{"formula": "α-SeO2", "xc": "r²SCAN", "B_0 [GPa]": 25}
{"formula": "Tl2HgSnSe4", "sg": "I-42m", "xc": "r²SCAN", "B_0 [GPa]": 27}
{"formula": "ZrB", "sg": "R-3m", "xc": "r²SCAN", "B_0 [GPa]": 157}
{"formula": "KBaBr3", "sg": "R-3", "xc": "r²SCAN", "B_0 [GPa]": 14}
{"formula": "Sb2SiTe4", "sg": "R-3m, rhombohedral", "xc": "r2SCAN+rVV10", "B_0 [GPa]": 34}
{"formula": "Ti3Ni4As4", "sg": "P-43m", "xc": "r²SCAN", "B_0 [GPa]": 143}
{"formula": "Hf3NbCo8", "sg": "R3m, rhombohedral", "xc": "r²SCAN", "B_0 [GPa]": 190}
{"formula": "SrCaO2", "sg": "P4/mmm, tetragonal", "xc": "r²SCAN", "B_0 [GPa]": 103}
{"formula": "ZnInAlO4", "sg": "Cmcm, orthorhombic", "xc": "r²SCAN", "B_0 [GPa]": 176}
{"formula": "Cu4MnSe4", "sg": "R-3m, rhombohedral", "xc": "r²SCAN", "B_0 [GPa]": 31}
{"formula": "Ta2WOs", "sg": "Fm-3m", "xc": "r²SCAN", "B_0 [GPa]": 287}
{"formula": "ThCr2Si2-type BaCo2As2", "xc": "r²SCAN", "B_0 [GPa]": 71}
{"formula": "InSb-I", "xc": "r2SCAN+rVV10", "B_0 [GPa]": 46, "experimental value": "bulk modulus = 46 GPa (zincblende)"}
{"formula": "beta-MgMoO4", "sg": "C2/m, monoclinic", "xc": "r²SCAN", "B_0 [GPa]": 94}
{"formula": "Ba3P2S8", "sg": "P-3m1, trigonal", "xc": "r²SCAN", "B_0 [GPa]": 37}
{"formula": "ScZr3N4", "sg": "Pm-3m, cubic", "xc": "PBEsol", "B_0 [GPa]": 258}
{"formula": "Ta3Ga2N", "sg": "P4132, cubic", "xc": "r²SCAN", "B_0 [GPa]": 228}
{"formula": "GaSb-I", "xc": "r²SCAN", "B_0 [GPa]": 53, "experimental value": "bulk modulus = 56 GPa (polycrystal, 298 K)"}
{"formula": "Cu(IO3)2", "sg": "P21, monoclinic", "xc": "r2SCAN+U", "B_0 [GPa]": 37}
{"formula": "chalcopyrite ZnSnAs2", "sg": "I-42d", "xc": "r²SCAN", "B_0 [GPa]": 62}
{"formula": "FeTa2S6", "sg": "P-31m, trigonal", "xc": "r2SCAN+U", "B_0 [GPa]": 73}
{"formula": "BiAl(BO3)2", "sg": "R-3, rhombohedral", "xc": "r²SCAN", "B_0 [GPa]": 172}
{"formula": "AgAl3As2Te2", "sg": "P-4m2", "xc": "r2SCAN+rVV10", "B_0 [GPa]": 62}
{"formula": "Sr(OH)2", "sg": "Pnma, orthorhombic", "xc": "r²SCAN", "B_0 [GPa]": 43}